Simulation summary

With r2SCAN+rVV10, we obtain for Rb2HfBr4F2 (space group C2/m) an electrons per atom (filled shells, Rb 4p) of 6.0, a band centre from the valence band top (filled shells, Rb 4p) of -9.24 eV, an electrons per atom (filled shells, Hf 5d) of 1.8, a band centre from the valence band top (filled shells, Hf 5d) of -3.09 eV, an electrons per atom (filled shells, Br 4p) of 5.5 and a band centre from the valence band top (filled shells, Br 4p) of -1.42 eV.
Calculations on Rb2Cr2O(AsO4)2 (space group Pnma) with r2SCAN+U yield an electrons per atom (filled shells, Rb 4p) of 6.0, a band centre from the valence band top (filled shells, Rb 4p) of -9.64 eV, an electrons per atom (filled shells, Cr 3d) of 4.1, a band centre from the valence band top (filled shells, Cr 3d) of -2.46 eV, an electrons per atom (filled shells, As 4s) of 0.5 and a band centre from the valence band top (filled shells, As 4s) of -9.63 eV.
Calculations on AlFeSc (space group Amm2, orthorhombic) with DFT-r2SCAN yield an electrons per atom (filled shells, Sc 3d) of 1.9, a band centre from the Fermi level (filled shells, Sc 3d) of -1.58 eV, an electrons per atom (filled shells, Fe 3d) of 6.8, a band centre from the Fermi level (filled shells, Fe 3d) of -2.24 eV, an electrons per atom (filled shells, Al 3p) of 2.6 and a band centre from the Fermi level (filled shells, Al 3p) of -2.93 eV.
With DFT-r2SCAN, we obtain for InAu14Pt (space group Amm2, orthorhombic) an electrons per atom (filled shells, Pt 5d) of 9.2, a band centre from the Fermi level (filled shells, Pt 5d) of -2.77 eV, an electrons per atom (filled shells, Au 5d) of 9.8, a band centre from the Fermi level (filled shells, Au 5d) of -4.42 eV, an electrons per atom (filled shells, In 5s) of 1.3 and a band centre from the Fermi level (filled shells, In 5s) of -6.35 eV.
Calculations on ZnPdBaGe2 (space group I-4m2, tetragonal) with DFT-r2SCAN yield an electrons per atom (filled shells, Ge 4s) of 1.6, a band centre from the Fermi level (filled shells, Ge 4s) of -8.41 eV, an electrons per atom (filled shells, Ge 4p) of 3.4 and a band centre from the Fermi level (filled shells, Ge 4p) of -2.60 eV.
With r2SCAN+U, we obtain for RuCoSr3O6 (space group C2/c, monoclinic) an electrons per atom (filled shells, Co 3d) of 7.2, a band centre from the valence band top (filled shells, Co 3d) of -4.00 eV, an electrons per atom (filled shells, Ru 4d) of 5.9, a band centre from the valence band top (filled shells, Ru 4d) of -3.69 eV, an electrons per atom (filled shells, O 2p) of 5.2 and a band centre from the valence band top (filled shells, O 2p) of -3.56 eV.
Calculations on C16H16O4S (space group P-1, triclinic) with r2SCAN+rVV10 yield an electrons per atom (filled shells, S 3p) of 4.1 and a band centre from the valence band top (filled shells, S 3p) of -3.02 eV.
Calculations on VSnZnF6 (space group P-31c, trigonal) with r2SCAN+U yield an electrons per atom (filled shells, V 3d) of 3.4, a band centre from the valence band top (filled shells, V 3d) of -0.73 eV, an electrons per atom (filled shells, F 2p) of 5.7 and a band centre from the valence band top (filled shells, F 2p) of -6.43 eV.
Calculations on Zr3O3N2 (space group Cm, monoclinic) with DFT-r2SCAN yield an electrons per atom (filled shells, Zr 4d) of 1.9, a band centre from the valence band top (filled shells, Zr 4d) of -3.30 eV, an electrons per atom (filled shells, O 2p) of 4.9, a band centre from the valence band top (filled shells, O 2p) of -3.52 eV, an electrons per atom (filled shells, N 2p) of 4.2 and a band centre from the valence band top (filled shells, N 2p) of -1.58 eV.
With DFT-r2SCAN, we obtain for Ag2Y3 (space group I4/mmm, tetragonal) an electrons per atom (filled shells, Y 4d) of 2.1, a band centre from the Fermi level (filled shells, Y 4d) of -1.47 eV, an electrons per atom (filled shells, Ag 4d) of 9.7 and a band centre from the Fermi level (filled shells, Ag 4d) of -5.21 eV.
With DFT-r2SCAN, we obtain for In2MgLa4 (space group R-3m, rhombohedral) an electrons per atom (filled shells, La 5d) of 2.2, a band centre from the Fermi level (filled shells, La 5d) of -1.29 eV, an electrons per atom (filled shells, La 4f) of 0.1, a band centre from the Fermi level (filled shells, La 4f) of -0.90 eV, an electrons per atom (filled shells, In 5s) of 1.2 and a band centre from the Fermi level (filled shells, In 5s) of -5.39 eV.
Calculations on C8H12N2O6 (space group P21/c) with r2SCAN+rVV10 yield an electrons per atom (filled shells, N 2p) of 3.4 and a band centre from the valence band top (filled shells, N 2p) of -3.63 eV.
With DFT-r2SCAN, we obtain for Pt2Zr6P (space group P-62m, hexagonal) an electrons per atom (filled shells, Zr 4d) of 3.1, a band centre from the Fermi level (filled shells, Zr 4d) of -1.87 eV, an electrons per atom (filled shells, Pt 5d) of 8.8, a band centre from the Fermi level (filled shells, Pt 5d) of -3.93 eV, an electrons per atom (filled shells, P 3p) of 3.7 and a band centre from the Fermi level (filled shells, P 3p) of -4.12 eV.
Calculations on La4BaSb5 (space group Immm, orthorhombic) with r2SCAN+rVV10 yield an electrons per atom (filled shells, Ba 5p) of 6.0, a band centre from the Fermi level (filled shells, Ba 5p) of -12.56 eV, an electrons per atom (filled shells, La 5d) of 2.0, an electrons per atom (filled shells, La 4f) of 0.1, a band centre from the Fermi level (filled shells, La 4f) of -0.70 eV and an electrons per atom (filled shells, Sb 5s) of 1.6.
Calculations on Ca2MoF8 (space group C2/m) with r2SCAN+U yield an electrons per atom (filled shells, Mo 4d) of 3.4, a band centre from the valence band top (filled shells, Mo 4d) of -3.46 eV, an electrons per atom (filled shells, F 2p) of 5.7 and a band centre from the valence band top (filled shells, F 2p) of -3.10 eV.
Calculations on Co4TaTi5 (space group P4/mmm, tetragonal) with DFT-r2SCAN yield an electrons per atom (filled shells, Ti 3d) of 2.9, a band centre from the Fermi level (filled shells, Ti 3d) of -2.17 eV, an electrons per atom (filled shells, Ta 5d) of 4.2, a band centre from the Fermi level (filled shells, Ta 5d) of -1.89 eV, an electrons per atom (filled shells, Co 3d) of 7.8 and a band centre from the Fermi level (filled shells, Co 3d) of -2.63 eV.
Calculations on TlBSe3 (space group Cc, monoclinic) with DFT-r2SCAN yield an electrons per atom (filled shells, Tl 6s) of 1.9, a band centre from the valence band top (filled shells, Tl 6s) of -4.90 eV, an electrons per atom (filled shells, Tl 6p) of 0.9, an electrons per atom (filled shells, B 2p) of 2.4, an electrons per atom (filled shells, Se 4p) of 4.2 and a band centre from the valence band top (filled shells, Se 4p) of -3.14 eV.
With r2SCAN+rVV10, we obtain for AgI2Br4 (space group P1, triclinic) an electrons per atom (filled shells, Ag 4d) of 9.7, a band centre from the Fermi level (filled shells, Ag 4d) of -3.59 eV, an electrons per atom (filled shells, I 5p) of 4.8, a band centre from the Fermi level (filled shells, I 5p) of -2.39 eV, an electrons per atom (filled shells, Br 4p) of 5.3 and a band centre from the Fermi level (filled shells, Br 4p) of -2.41 eV.
With DFT-r2SCAN, we obtain for CaIr4Si3 (space group P4/mmm) an electrons per atom (filled shells, Ir 5d) of 8.2, a band centre from the Fermi level (filled shells, Ir 5d) of -3.07 eV, an electrons per atom (filled shells, Si 3p) of 2.9 and a band centre from the Fermi level (filled shells, Si 3p) of -4.38 eV.
Calculations on Ru4FeSr10O20 (space group I4/m, tetragonal) with r2SCAN+U yield an electrons per atom (filled shells, Fe 3d) of 5.7, a band centre from the Fermi level (filled shells, Fe 3d) of -6.63 eV, an electrons per atom (filled shells, Ru 4d) of 5.8, a band centre from the Fermi level (filled shells, Ru 4d) of -4.30 eV, an electrons per atom (filled shells, O 2p) of 5.1 and a band centre from the Fermi level (filled shells, O 2p) of -3.67 eV.
Calculations on WRaF6 (space group C2/m, monoclinic) with r2SCAN+U yield an electrons per atom (filled shells, W 5d) of 3.3, a band centre from the valence band top (filled shells, W 5d) of -3.90 eV, an electrons per atom (filled shells, F 2p) of 5.6 and a band centre from the valence band top (filled shells, F 2p) of -4.84 eV.
Calculations on InNi5La (space group P6_3/mmc, hexagonal) with DFT-r2SCAN yield an electrons per atom (filled shells, La 5d) of 2.6, a band centre from the Fermi level (filled shells, La 5d) of -2.86 eV, an electrons per atom (filled shells, La 4f) of 0.2, a band centre from the Fermi level (filled shells, La 4f) of -1.75 eV, an electrons per atom (filled shells, Ni 3d) of 8.8 and a band centre from the Fermi level (filled shells, Ni 3d) of -1.82 eV.
Calculations on Ga3PdSr2Ge4 (space group P-4m2, tetragonal) with DFT-r2SCAN yield an electrons per atom (filled shells, Ge 4s) of 1.4, a band centre from the Fermi level (filled shells, Ge 4s) of -8.64 eV, an electrons per atom (filled shells, Ge 4p) of 2.9 and a band centre from the Fermi level (filled shells, Ge 4p) of -3.42 eV.
Calculations on Pt2Te2Se (space group R-3m, rhombohedral) with r2SCAN+rVV10 yield an electrons per atom (filled shells, Se 4p) of 4.4 and a band centre from the Fermi level (filled shells, Se 4p) of -3.79 eV.